O_N in the TiN(111)/a-HfO₂/TiN(111) stack with 5.2 excess O per nm², located in the electrode at a distance of 1.1 Å from interface #1, CN = 6 (Ti), areal concentration 8.6×10¹³ cm⁻² | LAK (remark: one site in one model; not checked against measurements) | defect formation energy, E_F set by the metal electrode, μ from the total energies of the O₂ and N₂ molecules: -1.30 eV
Al at Zr's lattice site in an m-ZrO₂(010) stack between TiN(001) electrodes, 2.4 angstrom from the electrode's outer atomic plane at interface no. 1, bonding partners 1 N and 6 O, 9.2×10¹³ per square centimetre | DFT (PBEsol) (remark: one site in one model; not checked against measurements) | formation energy at the electrode's Fermi level, against fcc Al and hcp Zr: 2.38 eV
H_i in the Mo(110)-electrode/amorphous Al₂O₃/Mo(110)-electrode stack with 6.2 nm⁻² of excess O, 5.0 Å from the electrode's outer plane at interface 1, in the amorphous Al₂O₃, 8.9×10¹³ per cm² | LAK (remark: one site in one model; only one void was searched; not checked against measurements) | formation energy with E_F at the electrode Fermi level, relative to H₂ molecules: 0.77 eV
Al on Si's site in a stack of amorphous SiO2 between Ru(0001) electrodes with 1.1 more O per nm², 2.6 Å from the electrode's outer plane at interface 1, at a site bonded to 4 O, 10.5×10¹³ per cm² | r2SCAN meta-GGA (remark: one site in one model; not checked against measurements) | formation energy at the electrode's Fermi level (against fcc Al and Si): -0.49 eV
Al occupying one Hf site in a monoclinic HfO₂(010) stack with Mo(110) top and bottom electrodes and extra O at an areal density of 5.6 nm⁻², in m-HfO₂, 5.4 Å from the outermost atomic plane of the electrode at interface 1, coordinated by 7 O, 9.4×10¹³ cm⁻² | r2SCAN meta-GGA (remark: one site in one model; not checked against measurements) | formation energy at the electrode's Fermi level, against fcc Al and hcp Hf: 2.55 eV
O on N's site in a stack of amorphous HfO₂ between TaN(001) electrodes, located in the electrode at a distance of 4.5 Å from interface #1, CN = 6 (Ta), areal concentration 8.0×10¹³ cm⁻² | HSE06 hybrid DFT (remark: one site in one model; not checked against measurements) | defect formation energy, E_F set by the metal electrode, μ from the total energies of the O₂ and N₂ molecules: -0.72 eV
Al_Hf in the W(110)/m-HfO₂(010)/W(110) stack, 3.0 Å from the electrode's outermost atomic layer at interface 1, bonded to 5 O, 9.4×10¹³ cm⁻² | DFT (PBEsol) (remark: one site in one model; not checked against measurements) | formation energy at the electrode's Fermi level, against fcc Al and hcp Hf: 0.88 eV
B interstitial in a metal–insulator–metal stack of amorphous HfO₂ with Ru(0001) electrodes, 1.5 Å from the outermost atomic plane of the electrode at interface 1, 10.5×10¹³ cm⁻² | LAK (remark: one site in one model; not checked against measurements) | formation energy at the electrode's Fermi level (against α-rhombohedral B): -0.70 eV
Si_Hf in the Pt(111)/m-HfO₂(010)/Pt(111) stack, in m-HfO₂, 3.2 Å from the outermost atomic plane of the electrode at interface 1, coordinated by 7 O, 9.4×10¹³ cm⁻² | DFT (PBEsol) (remark: one site in one model; the defect moves or rebonds away from this site; not checked against measurements) | formation energy ΔE_form at μ_e = electrode Fermi energy (reference phases: Si and HCP Hf): 2.71 eV
La on Ta's site in a stack of amorphous Ta2O5 between TiN(001) electrodes with 5.2 more O per nm², 10.3 Å from the electrode's outer plane at interface 1, in the amorphous Ta2O5, at a site bonded to 7 O, 8.6×10¹³ per cm² | LAK (remark: one site in one model; includes a wider rearrangement of the stack; a lone defect's would differ; not checked against measurements) | formation energy at the electrode's Fermi level (against double hcp La and bcc Ta): -0.58 eV
Mg-for-Al substitution in the amorphous Al₂O₃ layer of an Ru(0001)-electrode stack, 2.4 angstrom from the electrode's outer atomic plane at interface no. 1, bonding partners 3 O and 2 Ru, 10.5×10¹³ per square centimetre | DFT (PBEsol) (remark: one site in one model; not checked against measurements) | formation energy at the electrode's Fermi level (against hcp Mg and fcc Al): 0.80 eV
substitutional La_Hf defect in an o-Hf₀.₅Zr₀.₅O₂ stack with TiN(111) contacts on both sides and 5.6×10¹⁴ cm⁻² of additional O, 2.8 Å from the electrode's outermost atomic layer at interface 1, bonded to 7 O, 6.3×10¹³ cm⁻² | r2SCAN meta-GGA (remark: one site in one model; not checked against measurements) | energy of formation with respect to double hexagonal close-packed lanthanum and hexagonal close-packed hafnium, with the Fermi level set by the electrode: -0.64 eV